According to r²SCAN, a Ga atom (bonded to 4 O; to 5 O without the defect; 3.74 Å from the defect) at an O vacancy holding one H (charge +1; as H on metal; the missing O was bonded to 2 Ga and 2 Zn; nearest metals Zn at 1.6 Å, Zn at 2.2 Å, Ga at 2.3 Å, Ga at 2.6 Å and Ga at 3.5 Å) in amorphous InGaZnO4 (cooled at 3 K/ps) (remark: such values missed their lab check; a learned potential made the glass; the sign means little, as η is near 1) has a ⁷¹Ga quadrupolar coupling constant C_Q of -16.5 MHz and an electric-field-gradient (EFG) asymmetry η of 0.94.